Relaxed structures from a DFT study of Ta(NH2)I3 adsorbed on N-terminated ε-TaN(10-11)

They can include metastable forms and reference structures, such as a clean host or a free molecule. Learned potentials proposed many of the starting structures, and made any amorphous part.

A slab (H2I3N49Ta49), relaxed in rev-vdW-DF2 with the first 56 atoms held:
103
Lattice="10.7408 0 0 0 10.4199 0 0 0 25" pbc="T T F"
N 3.712 1.023 6
N 9.083 3.628 6
N 3.712 6.233 6
N 9.083 8.838 6
Ta 5.541 0 6.553
Ta 0.17 2.605 6.553
Ta 5.541 5.21 6.553
Ta 0.17 7.815 6.553
Ta 2.224 0 6.961
N 7.594 0.559 6.961
Ta 7.594 2.605 6.961
N 2.224 3.164 6.961
Ta 2.224 5.21 6.961
N 7.594 5.769 6.961
Ta 7.594 7.815 6.961
N 2.224 8.374 6.961
Ta 9.648 0 7.369
Ta 4.277 2.605 7.369
Ta 9.648 5.21 7.369
Ta 4.277 7.815 7.369
N 0.735 1.023 7.922
N 6.106 3.628 7.922
N 0.735 6.233 7.922
N 6.106 8.838 7.922
N 5.292 1.023 8.447
N 10.662 3.628 8.447
N 5.292 6.233 8.447
N 10.662 8.838 8.447
Ta 7.12 0 9
Ta 1.75 2.605 9
Ta 7.12 5.21 9
Ta 1.75 7.815 9
Ta 3.803 0 9.408
N 9.174 0.559 9.408
Ta 9.174 2.605 9.408
N 3.803 3.164 9.408
Ta 3.803 5.21 9.408
N 9.174 5.769 9.408
Ta 9.174 7.815 9.408
N 3.803 8.374 9.408
Ta 0.486 0 9.816
Ta 5.857 2.605 9.816
Ta 0.486 5.21 9.816
Ta 5.857 7.815 9.816
N 2.315 1.023 10.369
N 7.685 3.628 10.369
N 2.315 6.233 10.369
N 7.685 8.838 10.369
N 6.872 1.023 10.894
N 1.501 3.628 10.894
N 6.872 6.233 10.894
N 1.501 8.838 10.894
Ta 8.7 0 11.447
Ta 3.33 2.605 11.447
Ta 8.7 5.21 11.447
Ta 3.33 7.815 11.447
N 5.386 3.162 11.845
N 0.011 5.763 11.849
N 5.391 8.391 11.794
Ta 5.387 0.011 11.855
N 0.024 0.547 11.86
Ta 0.028 2.59 11.858
Ta 5.388 5.206 11.859
Ta 0.011 7.812 11.851
Ta 2.088 0.009 12.292
Ta 7.44 2.606 12.273
Ta 2.059 5.195 12.27
Ta 7.44 7.807 12.277
N 3.89 1.027 12.809
N 9.274 3.625 12.789
N 3.861 6.226 12.764
N 9.266 8.838 12.799
N 3.057 8.813 13.344
N 8.449 0.994 13.363
N 3.076 3.601 13.405
N 8.425 6.188 13.384
Ta 4.92 7.792 13.783
Ta 10.385 0.004 13.922
Ta 4.999 2.604 13.895
Ta 10.36 5.206 13.908
Ta 1.486 7.801 14.245
Ta 6.848 0.009 14.285
N 1.675 0.584 14.342
Ta 1.48 2.588 14.324
N 7.01 3.212 14.314
Ta 6.849 5.208 14.306
N 1.61 5.799 14.294
N 6.99 8.373 14.324
Ta 9.103 2.615 14.586
Ta 3.702 5.288 14.652
Ta 9.091 7.807 14.675
Ta 3.817 10.339 14.703
N 5.37 1.068 15.134
N 10.694 3.61 15.173
N 0.02 8.78 15.159
N 5.355 6.318 15.3
Ta 5.938 8.183 16.134
N 4.274 9.454 16.788
I 2.968 3.65 16.855
I 8.107 6.238 16.966
I 7.882 10.189 17.035
H 3.505 8.913 17.201
H 4.524 10.194 17.459
